DFT results

At the TASK level, interstitial H near the SiO2/GaN interfaces on both polar faces (site in GaN, distance to interface 1 = 1.2 Å, GaN(0001) of Ga polarity next to SiO2, q = +1: bound to 1 N, q = -1: bound to 1 Ga) (remark: one site in one model; shallow levels aren't counted; its depth differs with its charge) shows a q(E_F = E_VBM), GaN of 1 e and a q (E_F at GaN CBM) of -1 e.